- Ge2 N2 O1 [No. 36], (001)-plane biaxial strain: +3%, cell clamped out of plane: LDA mean electron effective mass 0.29 m_e
- ordered Ge0.75Si0.25O2 [No. 10], -1% (100) biaxial strain: PW91 mean electron effective mass 0.27 m_e